Ge, In-vacancy pair (In_{Ge}–V_{Ge}), at the measured lattice, charge -2, spin 1/2, about C2h symmetry, nucleus: Ge with 4 Ge at 2.44 to 2.45 Å, 4.13 Å from the atom with the most spin, mean of 4 alike, the higher in isotropic coupling's size of 2 such by DD-PBE0 on HSE06 geometries (remark: probably depends on the cell's size; sensitive to the k-mesh; the isotropic part lacks core polarization) → ⁷³Ge Fermi contact hyperfine interaction -2.64 MHz, anisotropic ⁷³Ge hyperfine coupling constant b (A∥ = a + 2b) -0.90 MHz
rutile GeO2 in P42/mnm, N on O's site next to a vacancy of O, charge 0, spin 1/2, about C2v symmetry, nucleus: Ge with 5 O at 1.83 to 1.87 Å, with the most spin by r²SCAN on HSE06 geometries (remark: this charge is never the stable one; the isotropic part lacks core polarization) → ⁷³Ge Fermi contact hyperfine interaction -155 MHz, anisotropic ⁷³Ge hyperfine coupling constant b (A∥ = a + 2b) -5.03 MHz